Formula	System	Theory	Remark	Result
adsorbed iodine atom on a rhodium (111) surface already bearing 1.9 acetylacetonate groups per square nanometer	1.57 nm² cell, acac: acetylacetonate	rev-vdW-DF2	this method missed its lab check on clean surfaces	surface binding energy of the adsorbate, E_b (negative if bound) -3.38 eV
RuCl2(CO)3 adsorbed on Al-precovered Ru(0001) with 13.8 Al atoms per nm²	cell cross-section 1.02 nm^2	r2SCAN+rVV10//rev-vdW-DF2	the same calculation in rev-vdW-DF2 missed its lab check on clean surfaces; an adsorbed state may be short-lived; it may split as it lands	surface binding energy of the adsorbate, E_b (negative if bound) -3.86 eV; ΔΔE_ads vs. clean surface (positive = weaker binding) 1.51 eV
Ir(Me-amd)(CO)2 adsorbed on Ir(111) precovered with 23.6 B per nm²	1.61 nm² cell, Me-amd: N,N'-dimethylacetamidinate	rev-vdW-DF2	this method missed its lab check on clean surfaces; the surface itself rearranges; the layer rearranges into a higher form than its reference, and a lower one may exist; the search may have missed a lower arrangement of the layer	surface binding energy of the adsorbate, E_b (negative if bound) -3.22 eV; ΔΔE_ads vs. clean surface (positive = weaker binding) 0.17 eV